First-principles data

Nb11Co4Ir9 (Cmmm) was studied in DFT (r2SCAN), where its mean atoms-in-molecules (AIM) basin volume for Nb equals 12.5 Å^3, its mean atoms-in-molecules (AIM) basin volume for Co equals 12.5 Å^3 and its mean atoms-in-molecules (AIM) basin volume for Ir equals 19.6 Å^3.
Within DFT (r2SCAN), tetragonal Zr3Mn2Pd (P4/mmm, No. 123) is found to have a mean atoms-in-molecules (AIM) basin volume for Zr of 16.8 Å^3, a mean atoms-in-molecules (AIM) basin volume for Mn of 20.1 Å^3 and a mean atoms-in-molecules (AIM) basin volume for Pd of 22.2 Å^3.